Computed values

L12 Cu3Au (Pm-3m)
functional: LAK
remark: not checked against measurements
total Fermi surface area, summed over both spins: 34.2 Å⁻²
Fermi velocity averaged over the Fermi surface: 11.1 ×10⁵ m/s
DOS at EF: 0.265 states/(eV atom)

LaNi₂Si (R-3m)
functional: LAK
remark: not checked against measurements
total Fermi surface area, summed over both spins: 25.9 Å⁻²
Fermi velocity averaged over the Fermi surface: 5.94 ×10⁵ m/s
DOS at EF: 0.534 states/(eV atom)

rhodium monotelluride (P6₃/mmc)
functional: r2SCAN
remark: not checked against measurements
total Fermi surface area, summed over both spins: 29.5 Å⁻²
Fermi velocity averaged over the Fermi surface: 6.93 ×10⁵ m/s
DOS at EF: 0.587 states/(eV atom)

cubic Laves phase Al₂La (Fd-3m)
functional: r2SCAN
remark: not checked against measurements
total Fermi surface area, summed over both spins: 18.5 Å⁻²
Fermi velocity averaged over the Fermi surface: 4.77 ×10⁵ m/s
DOS at EF: 0.609 states/(eV atom)